formula; space group; system; functional; result
In3B5C; #38; -; RPBE; volume 13.4 Å³/atom
Y2Ni3AsCl; #160; -; LDA; calculated band gap 0.00 eV
Co6GaAl; #123; external pressure of 1.5 GPa; MACE-MPA-0 (machine-learned potential); volume 11.4 Å³/atom
TiTaNbN3; #25; -; PBEsol; calculated band gap 0.00 eV